Simulation summary

1. hydroxylated α-Al2O3(0001), with 15.3 bridging OH per nm², surface O atom (bonded to H and 2 Al, and to Hf of the adsorbate; donating an H bond to O; level with the adsorbate-free surface's top heavy atom; one of 2 alike) beside the adsorbed product of the step O-H* + Hf(MeCp)2Me(OMe) → O-Hf(MeCp)2(OMe)* + CH4, coverage 0.73 per nm²: r²SCAN on r²SCAN+rVV10 geometries (remark: the product may have lower forms) initial-state Bader charge of O (no core hole) -1.48 e, Bader charge of O with the core hole (hole charge included) -0.92 e, CLS_max − CLS_min for O 1s over like atoms (initial state) 0.18 eV
2. surface-hydroxylated m-HfO₂(1̄11) (2.3 OH_t and 2.3 OH_br per nm²), surface O atom (bonded to 3 Hf, and to Hf of the adsorbate; 1.5 Å below the adsorbate-free surface's top heavy atom) beside the adsorbed product of the step O-HfCl3* + H2O → O-HfCl2(OH)* + HCl (earlier: HfCl4 binds at O-H and loses Cl as HCl), at a coverage of 0.76/nm²: r²SCAN on r²SCAN+rVV10 geometries (remark: the product may have lower forms) initial-state Bader charge of O (no core hole) -1.34 e, Bader charge of O with the core hole (hole charge included) -0.82 e
3. alpha-quartz SiO2 in P3221, interstitial Si, charge +2, atom: O with 3 Si at 1.74 to 1.78 Å, 1.8 Å from the defect: r²SCAN ground-state partial charge on oxygen from Bader analysis -1.66 e, change in O Bader charge relative to the perfect crystal -0.04 e
4. tetragonal rutile tin dioxide, Al-for-Sn substitution neighboring a vacancy on the O sublattice, in the q = +1 charge state: r²SCAN O Bader charge (mean of 2 atoms, 3.6 Å from defect centre) -1.27 e, atoms-in-molecules (AIM) charge of one oxygen atom 3.7 Å from the defect's center -1.25 e, atoms-in-molecules (AIM) charge of one oxygen atom 5.1 Å from the defect's center -1.28 e